First-principles data

compound, symmetry, theory, remark, mixing energy relative to Nb3In and Nb3Ga in the Pm-3n structure [meV/atom]
ordered Nb3In0.5Ga0.5, Pm-3, HSE, doubtful: it includes the strain energy of another functional's geometry, 13.20